Simulation summary

When Pd substituting for Rh (next to 1 As, 2 Rh and 5 Sn) in Rh4Sn3As (Pm) (1 in 16) is calculated with r²SCAN, the ΔE_sub is -0.17 eV.
When B substituting for Be in BeCdSe2 (Pmn21) (1 in 8) is calculated with r²SCAN, the ΔE_sub is 3.99 eV.
We ran PBEsol on a Zn substitutional on Ni (Zn_Ni) in tetragonal strontium nickel tungstate (1 of 4 replaced) and found that its ΔE_sub is -1.45 eV.
We ran PBEsol on an Au substitutional on Pt (Au_Pt) in fluorite-type PtSn2 (1 of 8 replaced) and found that its ΔE_sub is 1.10 eV.
We ran BEEF-vdW on a Ge substitutional on B (Ge_B) in CsBC4N4 (C2/c, #15) (1 of 4 replaced) and found that its ΔE_sub is 4.42 eV.
We ran PBEsol on a Tl substitutional on In (Tl_In) (site 2 of 3) in Ba2Pd3AgIn4 (C222, #21) (1 of 12 replaced) and found that its ΔE_sub is 0.40 eV.
When O substituting for N (site 2 of 8) in ScInN2 (R3m) (1 in 24) is calculated with r²SCAN+D3(BJ)-ATM (remark: doubtful: the cell isn't fully relaxed), the ΔE_sub is -2.67 eV.
When an In substitutional on Al (In_Al) in Ga2AlN2As (Imm2, #44) (1 of 5 replaced) is calculated with mBEEF (remark: doubtful: it includes the strain energy of another functional's geometry), the ΔE_sub is 1.90 eV.
We ran r²SCAN on a Ni substitutional on Au (Ni_Au) in LaAu2ZnAl2 (C2/m, #12) (1 of 8 replaced) and found that its ΔE_sub is 0.54 eV.
We ran GAM on a F substitutional on O (F_O) in cubic cadmium peroxide (1 of 16 replaced) and found that its ΔE_sub is -2.00 eV.
We ran HSE06 on a Sb substitutional on Te (Sb_Te) in bismuth oxytelluride (I4/mmm, #139) (1 of 5 replaced) (remark: doubtful: it includes the strain energy of another functional's geometry) and found that its ΔE_sub is 1.65 eV.
When a Te substitutional on As (Te_As) in TaNb5AsP5 (P1, #1) (1 of 4 replaced) is calculated with r²SCAN, the ΔE_sub is 1.45 eV.
When an Ir substitutional on Pt (Ir_Pt) in Pt2PdSi4 (R-3m, #166) (1 of 8 replaced) is calculated with r²SCAN+SOC (remark: doubtful: it includes the strain energy of another functional's geometry), the ΔE_sub is -0.12 eV.
When a Cu substitutional on Au (Cu_Au) in Mg2Y3Au2AgIn (Cm, #8) (1 of 6 replaced) is calculated with WC (remark: doubtful: it includes the strain energy of another functional's geometry), the ΔE_sub is 1.53 eV.
When an In substitutional on Al (In_Al) (5-fold site) in LaAl3Si (I4mm, #107) (1 of 15 replaced) is calculated with LDA (remark: doubtful: it includes the strain energy of another functional's geometry), the ΔE_sub is 0.33 eV.
We ran r²SCAN+D3(BJ)-ATM on a Ge substitutional on As (Ge_As) (site 1 of 2) in Ga5N2As2Sb (R3m, #160) (1 of 8 replaced) and found that its ΔE_sub is 1.07 eV.
We ran r²SCAN on Ti substituting for Ta in Ta3Co (Pm-3n) (1 in 24) and found that its ΔE_sub is -0.22 eV.
We ran rVV10 on a Rh substitutional on Hf (Rh_Hf) (10-fold site) in Hf3Te2 (I4/mmm, #139) (1 of 15 replaced) and found that its ΔE_sub is 0.13 eV.
We ran rVV10 on a Sb substitutional on Ti (Sb_Ti) (15-fold site) in pentatitanium trisilicide (P63/mcm, #193) (1 of 20 replaced) (remark: doubtful: it includes the strain energy of another functional's geometry) and found that its ΔE_sub is 2.79 eV.
We ran HSE06 on a Cl substitutional on F (Cl_F) in Cs3SO4F (P-43m, #215) (1 of 4 replaced) (remark: doubtful: it includes the strain energy of another functional's geometry) and found that its ΔE_sub is 1.91 eV.
We ran GAM on a Sn substitutional on Ga (Sn_Ga) in Sc2Ni4GaGe3 (P-4m2, #115) (1 of 4 replaced) (remark: doubtful: it includes the strain energy of another functional's geometry) and found that its ΔE_sub is 0.84 eV.
When a Pb substitutional on Ge (Pb_Ge) in GeCu2O4 (C2/c, #15) (1 of 4 replaced) is calculated with PET-OMat-S (machine-learned potential), the ΔE_sub is 2.32 eV.
When a Ge substitutional on As (Ge_As) in lanthanum arsenate (I41/a, #88) (1 of 4 replaced) is calculated with HSE06, the ΔE_sub is 2.00 eV.
When a La substitutional on Ba (La_Ba) in Ba2ScPd4Sb3 (C222, #21) (1 of 6 replaced) is calculated with PBEsol, the ΔE_sub is -0.47 eV.